Calculated properties

- Cu (Fm-3m), Ti randomly substituted for Cu, N_defects/N_sites = 2.9/100: DFT-PBEsol shortest distance from Ti to the nearest Ti 2.66 Å, shortest distance from Ti to the nearest Cu 2.50 Å, shortest distance from Cu to the nearest Cu 2.47 Å
- Al (Fm-3m), randomly placed Ti atoms on Al sites, 5.8 per 100 lattice sites: DFT-PBEsol shortest distance from Ti to the nearest Ti 2.83 Å, shortest distance from Ti to the nearest Al 2.74 Å, shortest distance from Al to the nearest Al 2.71 Å